When Ta_2 cluster on monolayer MoS2 (most stable cluster geometry obtained, surface reaction not included) is calculated with HSE06+D3(BJ)//r2SCAN+rVV10 (remark: the same calculation in r2SCAN+rVV10 missed its lab check; a much lower form may have been missed; rests on an intact structure that is metastable against reacting with the surface), the binding energy per atom relative to isolated adatoms (positive = bound) is 0.78 eV, the adatom detachment energy (one atom, final state an isolated adatom) is 1.56 eV and the average energy per atom needed to remove all atoms of the cluster from the surface to vacuum as free atoms is 3.83 eV.
When Ag_6 supported on CH3-passivated Si(111), every top-layer Si atom capped by a single CH3 (most stable cluster geometry obtained, surface reaction not included) is calculated with GGA-PBEsol (remark: the same calculation in r2SCAN+rVV10 missed its lab check), the binding energy per atom relative to isolated adatoms (positive = bound) is 1.56 eV, the ΔE per atom relative to bulk metal is 1.39 eV, the average energy per atom needed to remove all atoms of the cluster from the surface to vacuum as free atoms is 1.70 eV, the dissociation energy into adsorbed 4-atom and 2-atom clusters is 2.07 eV and the dissociation energy into adsorbed 3-atom and 3-atom clusters is 3.15 eV.